Simulation summary

Mo interstitial in a-ZrO<sub>2</sub>, charge +5 e, most stable site in each amorphous cell, cell-averaged by DFT (r2SCAN) (remark: this method missed its lab check; a learned potential made the glass) → distance from Mo to its nearest atom 1.83 Å